Calculated properties

| Compound | Symmetry | Case | Method | Remark | Result |
|---|---|---|---|---|---|
| antiparallel (AP) bilayer with SnSe2 above ZrSe2 in the sliding transition from initial AbC AcB to final AbC BaC stacking | - | stacking listed bottom to top, anions in uppercase, layers strained to a common in-plane lattice constant | rev-vdW-DF2 | not checked against measurements; sensitive to the choice of valence shells | interlayer binding energy (in AbC AcB stacking) 18.97 meV/Å²; sliding barrier (out of AbC AcB stacking) 23.15 meV per unit cell; sliding barrier per area (out of AbC AcB stacking) 1.849 meV/Å²; sliding barrier (out of AbC BaC stacking) 7.44 meV per unit cell; peak interlayer shear stress (out of AbC AcB stacking) 378 MPa |
| AlN(0001) (top-layer Al sites: 75% Al-NH2, 25% Al-NH3) | - | etch step *Al + *NH2 + HF(g) + H2O(g) → *Al-F + H2O(g) + NH3(g) (HF turning NH2 into NH3, with H2O as the proton's relay), A_cell = 1.00 nm² | transition-state theory on r²SCAN+rVV10 | not checked against measurements; the polar slab has an unscreened field | log10 of the rate constant of crossing the barrier in s⁻¹ (from an intermediate, 25 °C) -14.6; log10 of the rate constant of crossing the barrier in s⁻¹ (from an intermediate, 250 °C) -2.9; log10 of the rate constant of crossing the barrier in s⁻¹ (from an intermediate, 600 °C) 3.2 |
| gas-phase ion-pair formation e⁻ + InEt2 → InEt⁺ + C2H5⁻ + e⁻ | - | - | B2GP-PLYP-D3(BJ)//ωB97X-D3(BJ) | not checked against measurements | thermochemical threshold energy at 0 K 8.06 eV |
| gaseous ICN | - | name: cyanogen iodide | ωB97M-V//ωB97X-D3(BJ) | - | ground-state spin multiplicity 1 |
| AuCu3-type ScIn3 | Pm-3m, #221 | r2SCAN-optimized geometry | r²SCAN+SOC | - | ballistic conductance per area (across the (001) plane) 0.670 ×10¹⁵ S/m²; ballistic conductance per area (across the (110) plane) 0.666 ×10¹⁵ S/m²; ballistic conductance per area (across the (111) plane) 0.654 ×10¹⁵ S/m² |
| SiH on Rh(111) | - | - | optB88-vdW//rev-vdW-DF2 | the same calculation in rev-vdW-DF2 missed its lab check | formation energy (against SiH4(g) and H2(g)) -1.73 eV |
| 4H-SiC | - | Hf(i) diffusion, path: the lowest for long-range travel within one plane, charge +4 | DFT (r2SCAN) | a rival form or path lies close; not checked against measurements | lowest principal value of the saddle's elastic dipole less the ground state's orientation average (positive if it expands the crystal) -21.4 eV; middle principal value of the saddle's elastic dipole less the ground state's orientation average (positive if it expands the crystal) -9.1 eV; highest principal value of the saddle's elastic dipole less the ground state's orientation average (positive if it expands the crystal) 37.1 eV |
| gas-phase reaction Zr(NHtBu)(NMe2)3 → Zr(NMe2)3 + NHtBu | - | - | r²SCAN-D4//PBE0-D3(BJ) | not checked against measurements | bond dissociation enthalpy at 298 K 372.7 kJ/mol |
| gas-phase dissociative ionization e⁻ + WO2(OMe) → WO(OMe) + O⁺ + 2 e⁻ | - | - | r²SCAN-D4//ωB97X-D3(BJ) | not checked against measurements | thermochemical threshold energy at 0 K 21.13 eV |
| hydroxylated α-quartz SiO2(0001) (9.7 geminal silanols/nm²) | - | etch step (*O)Si(OH)3 + H2O(g) → *OH + Si(OH)4(g) (H2O breaking the last Si-O back bond; once the site has reacted with 1 H2O), A_cell = 1.44 nm² | r²SCAN+rVV10 | - | highest occupied level of the slab (before the step, relative to vacuum) -7.95 eV; lowest unoccupied level of the slab (before the step, relative to vacuum) -1.64 eV; highest occupied level of the slab (after the step, with any gaseous product gone, relative to vacuum) -7.82 eV; lowest unoccupied level of the slab (after the step, with any gaseous product gone, relative to vacuum) -1.67 eV |
| a-InZnO (In:Zn = 2:1) | - | O atom (bonded to 4 In at 2.13 to 2.27 Å), quenched structure 1, no defects | DFT (r2SCAN) | such values missed their lab check; a learned potential made the glass; the sign means little, as η is near 1 | quadrupole coupling C_Q of ¹⁷O -3.49 MHz; field-gradient asymmetry η 0.96 |
| W(110) (clean surface) | - | reaction HfCl4 → HfCl3* + Cl* at a full inhibitor layer of trichloro(propyl)silane (bound by Si(nPr)Cl3 → SiC3H7* + 3 Cl*; 1.3 per nm²), in-plane cell area 1.48 nm² | optB88-vdW//r²SCAN+rVV10 | not checked against measurements; the inhibitors move aside, over an unknown barrier | reaction energy (from the separated reactants to the adsorbed products) -1.95 eV |
| ordered In0.75Al0.25As | P-43m, #215 | Cu(Al) defect, ordered alloy, at the chemical-potential limit that minimizes the defect formation energy, μ_Cu = 0 eV and μ_Al = -1.22 eV referenced to the elements | r²SCAN+rVV10 with HSE06 band edges | not checked against measurements | formation energy with Fermi level at valence band top (charge 0) 1.50 eV; formation energy with Fermi level at valence band top (charge -1) 1.72 eV; formation energy with Fermi level at valence band top (charge -2) 2.43 eV; formation energy with Fermi level in mid gap 1.20 eV |
| P at the Σ3 (111)[1-10] symmetric tilt grain boundary in bcc Mo | - | one solute atom per 0.69 nm² | DFT (PBEsol) | only its sign in r2SCAN was checked against measurements | Rice-Wang change in the work of separation per solute atom (negative if embrittling) (solute at its most stable site on either fracture surface) -0.65 eV |
| Ag | - | Nb(Ag) defect | RPBE | the same calculation in PBEsol missed its lab check | isotropic principal value of the elastic dipole (positive if it expands the crystal) 0.2 eV |
| hydroxylated monoclinic HfO2(-111), with 2.3 terminal OH and 2.3 bridging OH per nm² | - | gain peak (mostly the C-O stretch of CO bonded to Mo; the lower in wavenumber of 2 such) in the infrared difference spectrum (after less before, reacting groups only, field normal to the surface, 20 cm-1 line width) of the step Mo(CO)6 → Mo(CO)5* + CO, 1.3 nm² cell | r²SCAN+rVV10 | such values missed their lab check in r2SCAN+rVV10; the product may have lower forms | harmonic wavenumber 2034 cm-1 |
| adsorbed CHF3 on a fluorinated monoclinic ZrO2 (-111) surface carrying 18.0 F atoms per nm² | - | undissociated, 0.75 molecules/nm² | RPBE-D3//r²SCAN+rVV10 | not checked against measurements; the surface is metastable, as it has a lower form | adsorption energy (negative if bound) -0.06 eV |
| solid Be(BH4)2 | - | chain structure, space group I41cd, 8 formula units per primitive cell | rev-vdW-DF2 | - | density 0.665 g/cm³; lattice constant a 13.402 Å; lattice constant c 8.607 Å; lowest optical phonon wavenumber at Γ 62 cm-1 |
| F_Al in Al3Ti(110) (Al termination, depth 5.4 Å) | - | F moves off-site on relaxation | RPBE on rescaled rev-vdW-DF2 geometries | the same calculation in rev-vdW-DF2 missed its lab check on pure metals | substitution energy (F taken from gaseous HF minus ½ H2, Al returned to solid Al) 2.43 eV |
| ZrCl4 + SiH4 → Zr(SiH3)Cl3 + HCl (silylation, gas phase) | - | - | CCSD(T)//ωB97X-D3(BJ) | not checked against measurements | reaction enthalpy at 298 K 199.0 kJ/mol |
| the gas-phase reaction SiH → Si + H | - | - | a collision-limit estimate on r²SCAN-D4//PBE0-D3(BJ) | not checked against measurements | log10 of an upper bound on the high-pressure rate constant in s⁻¹ (200 °C) -17.4; log10 of an upper bound on the high-pressure rate constant in s⁻¹ (300 °C) -11.7; log10 of an upper bound on the high-pressure rate constant in s⁻¹ (400 °C) -7.7 |
| amorphous Ga-Zn oxide (Ga:Zn = 1:5) | - | O vacancy (charge +1; the missing O was bonded to 5 Zn; nearest metals Zn at 2.2 Å, Zn at 2.2 Å, Zn at 2.3 Å, Zn at 2.4 Å and Zn at 2.7 Å) | HSE06 on r²SCAN geometries | not checked against measurements; a learned potential made the glass; it may ionize in a larger cell; this form is never the stable one in HSE06 | standard deviation of the whole ESR pattern from In, Ga and H hyperfine splittings 1.9 mT; standard deviation of the whole ESR pattern from In, Ga and H hyperfine splittings (without the nucleus that adds most) 0.9 mT; participation ratio of the spin (as a share of a cell of about 150 atoms) 0.068 |
| gas-phase reaction GaBr3(CO) → GaBr3 + CO | - | - | CCSD(T)//PBE0-D3(BJ) | - | bond dissociation enthalpy at 298 K 23.1 kJ/mol |
| decomposition of surface-bound CH3N(CH2)CHC(CH2)O to surface-bound CH2N(CH2)CHC(CH2)O and hydrogen adatom on Cu(111) | - | - | harmonic transition-state theory on RPBE//rev-vdW-DF2 | - | log10 of the forward rate constant in s⁻¹ (200 °C) 1.3; log10 of the forward rate constant in s⁻¹ (300 °C) 3.3; log10 of the forward rate constant in s⁻¹ (400 °C) 4.6; log10 of the backward rate constant in s⁻¹ (300 °C, per site at unit coverages) 10.2 |
| Sn interstitial in a-W2C | - | largest interstitial voids as initial sites, relaxed, arithmetic mean over sites | DFT (r2SCAN) | not checked against measurements; a learned potential made the glass | solution energy (against bulk Sn) 2.38 eV |
| unsupported (001) nanosheet of 10 cation layers taken from the Pbcn polymorph of TiO2 (isostructural with α-PbO2) | - | bare slab, Miller indices for a 4.5 × 5.5 × 4.9 Å cell | r²SCAN+rVV10 | not checked against measurements | surface stress along the cell's 4.54 Å edge (positive if tensile) 0.42 N/m; surface stress perpendicular to the cell's 4.54 Å edge (positive if tensile) 0.47 N/m; magnitude of the shear surface stress along the cell's 4.54 Å edge 0.02 N/m |
| [TiO(C3H2O4)(H2O)3] species in an aqueous medium | - | distorted octahedral, singlet, ligand bound by 2 carboxyl O; ligand, in any protonation state: malonate | B3LYP-D4/C-PCM with no outer waters | - | highest harmonic wavenumber 3838 cm-1 |
| gas-phase reaction ZnMe(NHEt) → ZnMe(NH2) + C2H4 | - | - | ωB97M-V//PBE0-D3(BJ) | not checked against measurements | activation enthalpy at 298 K (one step) 264.6 kJ/mol; Gibbs energy of activation at 298 K and 1 bar (one step) 265 kJ/mol; Gibbs energy of activation at 500 K and 1 bar (one step) 265 kJ/mol; Gibbs energy of activation at 700 K and 1 bar (one step) 265 kJ/mol |
| NH3(ads) on clean Au(111) | - | undissociated, 0.86 molecules/nm² | r²SCAN+rVV10 | the real surface's reconstruction is left out | shortest bond from adsorbate N to surface Au 2.33 Å; largest change in N-H bond length on adsorption 0.000 Å |
| GaN | - | F(N)-Va(Ga), charge +2, spin 3/2, about Cs symmetry, nucleus: Ga with 4 N at 1.93 to 1.95 Å, 1.94 Å from the atom with the most spin, mean of 2 alike | hybrid DFT (HSE06) | a state with opposed spins is lower; the ground state is unsure; the isotropic part lacks core polarization | isotropic ⁶⁹Ga hyperfine coupling a -33.7 MHz; axial ⁶⁹Ga hyperfine coupling b (A∥ = a + 2b) -0.32 MHz |
| the gas-phase reaction MoOF4 + Si(OH)(CH3)(OSiH3)2 → MoO(OSi(CH3)(OSiH3)2)F3 + HF | - | second reactant: a molecular model of a silanol beside a methyl; surface modeled: a low-k organosilicate | r²SCAN-D4//ωB97X-D3(BJ) | not checked against measurements; the new group bends back onto the metal, which a surface may not allow | reaction enthalpy at 298 K -12.8 kJ/mol |
| isolated neutral Sr–Ru atom pair | - | positive sign corresponds to δ+ on Ru, lowest electronic state obtained | scalar-relativistic r²SCAN | - | dipole moment (0.8 Å apart) -0.35 D; dipole moment (0.9 Å apart) -0.57 D; dipole moment (1 Å apart) 0.24 D; dipole moment (1.1 Å apart) 0.70 D; dipole moment (1.2 Å apart) 0.65 D; dipole moment (1.3 Å apart) 0.26 D |